According to r2SCAN+rVV10, one Y atom on unsupported 1H-MoS₂ monolayer with three S columns removed around a single ring (remark: this method missed its lab check) has a depth of the deepest binding site below the free-atom energy (positive if bound) of 6.67 eV, a saddle-point energy for permeation relative to the free atom of -3.44 eV, a most favorable site energy measured from bulk yttrium of -2.34 eV, an energy relative to bulk Y at the transition state for passing through of 0.90 eV, a ΔE_min (ref. adatom on pristine sheet) of -4.03 eV and an energy relative to an adatom on the pristine sheet at the transition state for passing through of -0.80 eV.
According to DFT-PBEsol, interstitial vanadium in Si (in the lowest-lying minimum on its diffusion path) (remark: the same calculation in r2SCAN missed its lab check) has a charge-state +2 relaxation volume, Fermi level pinned to the valence band edge of 5.2 Å^3 and a relaxation volume for q = +2, EF at the CBM of -0.9 Å^3.
At the DFT-r2SCAN level, an O atom (bonded to 3 In and 1 Zn; 3.85 Å from the defect) at an O vacancy holding one H (charge +1; as H on metal; the missing O was bonded to 1 In and 3 Zn; nearest metals Zn at 1.9 Å, Zn at 2.3 Å, In at 2.6 Å, Zn at 2.9 Å and Ga at 3.2 Å) in amorphous InGaZnO4 (cooled at 270 K/ps) (remark: such values missed their lab check; a learned potential made the glass; includes a lasting rearrangement of the glass) shows a ¹⁷O quadrupolar coupling constant C_Q of 1.54 MHz and an asymmetry ηQ of the quadrupole coupling tensor of 0.38.
At the DFT-r2SCAN level, a Hf self-interstitial (Hfᵢ) in baddeleyite-type HfO₂ (total magnetic moment 1 μB for q = +1 and 0 μB for q = 0, metastable configuration at q = 0) (remark: such values missed their lab check) shows a Franck–Condon shift dFC in charge state +1, from the geometry of charge state 0 of 0.77 eV and a Franck–Condon shift dFC in charge state 0, from the geometry of charge state +1 of 0.70 eV.
At the DFT-r2SCAN level, a free-standing 1.11 nm thick (111) film of Ir (Fm-3m) (5 atomic layers, with 7.8 F atoms/nm² adsorbed in an ordered layer on the top face, 300 K, current along [10-1]) (remark: not checked against measurements) shows a ballistic conductance per unit width of 20.8 G₀/nm, a ballistic conductance per unit area of 1.45 ×10¹⁵ S/m², a ballistic conductance per unit area relative to bulk of 0.721 and a bulk-normalized conductivity (CRTA, same τ as bulk) of 0.504.
According to HSE06 on r2SCAN geometries, an O vacancy (charge +1; the missing O was bonded to 2 Ga and 1 Zn; nearest metals Ga at 1.6 Å, Zn at 1.8 Å, Ga at 2.1 Å, Zn at 3.4 Å and Zn at 3.4 Å) in a-GaZnO (Ga:Zn = 1:5) (remark: not checked against measurements; a learned potential made the glass; this form is never the stable one in HSE06) has a standard deviation of the complete electron paramagnetic resonance line shape from hyperfine coupling to indium, gallium and hydrogen nuclei of 69.9 mT, an overall ESR hyperfine broadening from In, Ga and H nuclei (standard deviation σ, single dominant nucleus excluded) of 1.2 mT and a spin participation ratio (as a fraction of a cell of about 150 atoms) of 0.045.
At the r2SCAN+rVV10//rev-vdW-DF2 level, the reaction SiBr* → Br* + Si* on Mo(321) (remark: the same calculation in rev-vdW-DF2 missed its lab check; the saddle is mainly another motion than the bond's breaking) shows an energy barrier for the surface reaction from the adsorbed initial state of 0.21 eV.
According to r2SCAN+rVV10, Re_6/ML-WSe₂ (ML = monolayer) (putative global minimum, unreacted with the surface) (remark: this method missed its lab check) has an E_f/atom, referenced to the bulk metal of 3.44 eV and an average binding energy per atom of the supported cluster, free-atom reference (positive = bound) of 4.52 eV.
According to HSE06 (relaxed in HSE06), one added water molecule (whole or as two hydroxyls) in amorphous In-Zn oxide (In:Zn = 1:1) (at a site beside a void where it rests at charge 0 as two hydroxyls, with O bonded to Zn at 1.98 Å, Zn at 2.08 Å, In at 2.32 Å, and O bonded to Zn at 2.03 Å, Zn at 2.03 Å, In at 2.24 Å, Fermi level at the conduction band minimum, against water vapour) (remark: a learned potential made the glass; not checked against measurements, and a related check on crystals missed; without dispersion; one site in one model; includes a lasting rearrangement of the glass) has a defect formation energy, q = 0 of -1.48 eV.
At the r2SCAN+rVV10//rev-vdW-DF2 level, *SiHOCH₃ → *CH₃O + *SiH on the Si-terminated (10-12) facet of TaSi₂ (remark: the same calculation in rev-vdW-DF2 missed its lab check; the surface itself rearranges) shows an energy barrier for the surface reaction from the adsorbed initial state of 0.19 eV.
According to transition-state theory on rev-vdW-DF2//r2SCAN+rVV10, MoO2Cl2 adsorbed on a full inhibitor layer of methanesulfonic acid (bound by MeSO3H + OH* → CH3SO3* + H2O; 3.4 per nm²), less one molecule per cell, on a-SiO₂ (4.1 OH/nm²) (1.45 nm² periodic slab, gas held at 10 Pa) (remark: not checked against measurements; one patch of a glass that a learned potential made; the slab has a lower form; with estimated vibrations) has a log10 of the equilibrium fractional coverage of the molecular (non-dissociated) precursor state at 400 °C, ignoring its reactions of -8.9.
At the rev-vdW-DF2 level, an ordered monolayer of the sulfonic acid C12H26O3S (R-SO3H → RSO3* + ½ H2, R = dodecyl) on bare Ru(0001) surface (4.54 molecules per square nanometre, with 2 in the computational cell) shows a count of tail torsion angles in the gauche state of 0 per cell, a ⟨N_bonds⟩ (molecule–surface) of 3 per molecule and an average adsorbate–substrate bond length d(O–Ru) of 2.21 Å.
At the r2SCAN+rVV10 on rescaled PBEsol geometries level, cleavage through a sheet of Re on Co sites in the (0001) plane of Co (P63/mmc) (4.78 Re per nm² or 1 per 4 primitive cells of the plane, neutral cell, cut between atomic planes 1.98 Å apart) (remark: the same calculation in PBEsol missed its lab check) shows an E_seg per Re atom (bulk → relaxed cleavage surface, negative values weaken cohesion) of 0.34 eV and a relative change in relaxed work of separation with respect to the pure crystal of 5.0 %.
At the r2SCAN + transition-state theory with r2SCAN vibrations level, the Si adatom on Ni/Si-terminated fluorite NiSi2(110) (ideal cut) (remark: this method missed its lab check on pure metals' adatoms; this ideal face wouldn't be stable in equilibrium) shows a log10 of the defect diffusion coefficient in cm²/s at 300 °C perpendicular to [-110] of -9.3.
According to r2SCAN+rVV10//rev-vdW-DF2, the (310) surface plane of CuAl (C2/m) (outer planes as cut: Al/Al/Al/Cu at depths of 0.0/0.1/0.2/0.5 Å, axes: 12.1 × 4.1 × 6.9 Å) (remark: not checked against measurements) has a work function φ of 4.56 eV.
At the B3LYP-D4/C-PCM with no outer waters level, aqueous [FeF4(H2O)2]⁻ (octahedral, sextet) shows a max. harmonic vib. freq. of 3832 1/cm.
At the optB88-vdW on rev-vdW-DF2 geometries level, an ordered monolayer of the alcohol C4H10O (R-OH → RO* + ½ H2, R = butyl) on bare Cu(111) (5.21 molecules per nm², 2 per cell) (remark: not checked against measurements; noisy by about 0.05 eV) shows a surface work function prior to functionalisation of 5.08 eV.
According to optB88-vdW//rev-vdW-DF2, the reaction 1/2 [Al(N(CH3)2)3]2(g) + RhCp(CO)2(g) → RhAl(s) + CpH(g) + 3 CH3NCH2(g) + 2 CO(g) + H2(g) (remark: this method missed its lab check, putting depositions too far uphill) has a reaction energy without zero-point or thermal corrections of 4.65 eV, a thermodynamic driving force as ΔG of reaction at 200 °C, each gas at 1 bar of 0.03 eV, a thermodynamic driving force as ΔG of reaction at 300 °C, each gas at 1 bar of -0.81 eV and a thermodynamic driving force as ΔG of reaction at 400 °C, each gas at 1 bar of -1.64 eV.
At the transition-state theory on r2SCAN+rVV10 level, the reaction Hf(NMe2)4 → C8H23HfN4* + H* (by C-H scission; Hf(NMe2)4 = tetrakis(dimethylamido)hafnium) at a full inhibitor layer of methanesulfonic acid (bound by MeSO3H → CH3SO3* + ½ H2; 6.1 per nm²), less one molecule per cell, on bare W(110) (1.48 nm² cell, gas at 10 Pa) (remark: not checked against measurements; a lower path may exist; an unconfirmed saddle; the inhibitors move aside, over an unknown barrier; with estimated vibrations) shows a decadic logarithm of the reaction probability per incident molecule at 250 °C of -18.2.
According to DFT-r2SCAN, an added Li atom in a-Si:H (H content 10 at.%) (defect charge +1, ensemble average over cells) (remark: a learned potential made the glass) has a total magnetization at the starting point of the migration path of 0 Bohr magnetons, a minimum Li–neighbour separation at the beginning of the migration path of 1.96 Å and an initial-state strain energy of the glass matrix for migration of -0.28 eV.
At the DFT-r2SCAN level, Si3N4 (P63/m) (β-Si3N4-type structure, in shear on (10-10) along [-12-10], other stresses relaxed) shows a relative change in shear-plane spacing at 21% shear strain of -0.2 %, a relative change in shear-plane spacing at 24.5% shear strain of -0.2 %, a relative change in shear-plane spacing at 26.2% shear strain of -0.1 % and a relative change in shear-plane spacing at 26.7% shear strain of 0.0 %.
According to HISS, a Si dangling bond (backed by two Si and one Ge, a model of the Pb1 centre) near the interface of SiO₂ on strained Si₀.₇₅Ge₀.₂₅(001), lattice-matched in-plane to Si (1.0 Å into the Si0.75Ge0.25 from interface 1, Fermi level at the VBM of Si0.75Ge0.25, against H2 molecules) (remark: one site in one model; not checked against measurements) has a formation energy of the defect in charge state +1 relative to the same site passivated by hydrogen of 1.18 eV, a formation energy of the defect in charge state 0 relative to the same site passivated by hydrogen of 1.13 eV and a formation energy of the defect in charge state -1 relative to the same site passivated by hydrogen of 2.24 eV.
At the rev-vdW-DF2 level, atomic N adlayer on Al-terminated NiAl(100) (lateral cell area: 1.0 nm²) (remark: the surface itself rearranges) shows a Φ(θ = 12.1 nm⁻²) of 3.69 eV, an average QTAIM (Bader) charge per adsorbate at 12.1 nm⁻² of -2.21 e, a Φ(θ = 13.1 nm⁻²) of 4.00 eV and an average QTAIM (Bader) charge per adsorbate at 13.1 nm⁻² of -2.19 e.
At the HISS level, a single O₂ molecule in an interstitial position in amorphous 1:2 In-Zn oxide (at a site beside a void where it rests at charge 0 as a triplet O2 molecule, with O bonded to In at 2.38 Å, and O bonded to In at 2.57 Å) (remark: a learned potential made the glass; not checked against measurements, and a related check on crystals missed; one site in one model) shows a trap depth Ec − Et (0/−2) of 0.99 eV, a trap depth Ec − Et (0/−1) of 1.48 eV and a trap depth Ec − Et (−1/−2) of 0.50 eV.